First-principles data

At the PBEsol level, a 4-atom Cu cluster on Si(100)-(2×1), with one OH and one H on each dimer, and every OH on the same side of the row (lowest form found, unreacted with the surface) (remark: the same calculation in r2SCAN+rVV10 missed its lab check; may include a change of the surface itself; an atom lies within the surface; rests on an intact structure that is metastable against reacting with the surface) shows an energy per atom relative to the bulk metal of 1.10 eV, a binding energy per atom against free atoms (positive if bound) of 2.97 eV and an energy to split into adsorbed clusters of 2 and 2 atoms of 1.11 eV.